RPBE//r²SCAN+rVV10 gives the reaction Zr(OCH3)2* + F* + CH3OH(g) → Zr(OCH3)3* + HF(g) at a top Zr atom (originally bonded to 6 F; already out on the surface, 6.4 Å from its lattice site) on fluorinated (-111) facet of m-ZrO2 carrying 18.0 F per square nanometre (surface: rebuilt, cell area: 1.33 nm²) (remark: not checked against measurements; includes a rearrangement of the surface; the surface has many rebuilt forms, and lower ones may exist; the surface is metastable, as it has a lower form) a ΔE_uptake of the ligand of 0.50 eV. rev-vdW-DF2//r²SCAN+rVV10 gives the reaction Ga* + F* + SiH4(g) → GaH* + SiH3F(g) at a top Ga atom (originally bonded to 5 F) on fivefold site of GaF3(01-12) (in-plane supercell area: 2.01 nm2) (remark: not checked against measurements; a state may be metastable) a ΔE_uptake of the ligand of 0.00 eV. HSE06-D3(BJ)//r²SCAN+rVV10 predicts that the reaction Al* + CO(g) → Al(CO)* at a top Al atom (originally bonded to 5 F) on amorphous AlF3 (1.39 nm² cell) (remark: not checked against measurements; a state may be metastable; one site of one small amorphous model) has a ΔE_uptake of the ligand of -0.11 eV.